r2SCAN predicts that a Zn atom (bonded to 4 O; 3.34 Å from the defect) at an O vacancy (charge +2; the missing O was bonded to 1 In, 1 Ga and 1 Zn; nearest metals Zn at 2.0 Å, In at 2.3 Å, Ga at 2.9 Å, Zn at 3.2 Å and Ga at 3.3 Å) in InGaZnO4 (amorphous, low density, 4.75 g/cm³) (remark: not checked against measurements; a learned potential made the glass; without the cell's charged background, about 0.2 eV higher per unit of positive charge; with the core hole its sign may differ) has an initial-state Zn 1s binding-energy shift (relative to its element's mean in the defect-free film) of 0.14 eV and an initial-state Zn 1s binding-energy shift (relative to the same atom without the defect) of 0.05 eV.